First-principles data

| Crystal | System | Theory | Remark | E_f per adsorbate at 0.7 nm⁻² (average, referenced to NH₃(g) and H₂(g)) [eV] |
|---|---|---|---|---|
| an adlayer of NH2 on Si-terminated C54-TiSi2(111) | 1.36 nm² cell | rev-vdW-DF2 | not checked against measurements | -0.77 |